DFT results

| crystal | space group | experimental value | method | result |
|---|---|---|---|---|
| HfN₆Re₂W | Amm2 | - | r²SCAN | density 11.91 g/cm³; energy above competing phases -113 meV/atom; cohesive energy 6.58 eV/atom |
| Ge₂MnO₆ | P4₂/mnm | - | r²SCAN+U | density 5.87 g/cm³ |
| BiS₆Ta₃ | P6₃/mcm | - | r²SCAN | density 7.53 g/cm³; cohesive energy 5.40 eV/atom; states at Fermi level 0.17 per eV per atom |
| BaY3Te4 | R-3m | - | r²SCAN+rVV10 | density 5.90 g/cm³; energy above competing phases 28 meV/atom; cohesive energy 4.82 eV/atom; states at Fermi level 0.41 per eV per atom |
| GeOSc₃ | Pm3̄m | - | r²SCAN | density 4.60 g/cm³; energy above competing phases 166 meV/atom; cohesive energy 5.37 eV/atom; states at Fermi level 0.92 per eV per atom |
| Cl₂Cs₂F₂Ge | Fmm2 | - | r²SCAN+rVV10 | density 3.79 g/cm³; energy above competing phases 42 meV/atom; cohesive energy 3.75 eV/atom |
| BiKO₁₂Sr₂Ti₄ | P4mm | - | r²SCAN | density 5.44 g/cm³; cohesive energy 6.04 eV/atom |
| As₄Bi₄O₁₁S | P1 | - | r²SCAN+D4 | density 6.89 g/cm³; energy above competing phases 35 meV/atom |
| lithium nickel oxide (LiNiO₂) | Pmmn | LiNiO2 (R-3m): density 4.8 g/cm³ | r²SCAN+U | density 4.85 g/cm³; energy above competing phases 8 meV/atom |
| Na7Sr8Mg9 | R-3m | - | r²SCAN | density 2.09 g/cm³; energy above competing phases 25 meV/atom; cohesive energy 1.59 eV/atom; states at Fermi level 0.66 per eV per atom |
| Ti5In3 | P63/mcm | - | r²SCAN | density 6.27 g/cm³; energy above competing phases 99 meV/atom; cohesive energy 3.96 eV/atom; states at Fermi level 0.54 per eV per atom |
| Ga7AsN6 | R3 | - | r²SCAN | density 6.08 g/cm³; energy above competing phases 151 meV/atom; cohesive energy 4.15 eV/atom |
| AlCuTe₄Zn₂ | I4̄2m | - | r²SCAN+rVV10 | density 5.51 g/cm³; energy above competing phases 0 meV/atom; cohesive energy 3.12 eV/atom |
| Be₄MgSTe₄ | R3m | - | r²SCAN+rVV10 | density 4.45 g/cm³; energy above competing phases 32 meV/atom; cohesive energy 3.74 eV/atom |
| NbO₁₀V₃ | P4/n | - | r²SCAN+U | density 3.77 g/cm³; energy above competing phases 19 meV/atom |
| O₈PdRe₂ | C222₁ | - | vdW-DF3-opt2 | density 5.97 g/cm³ |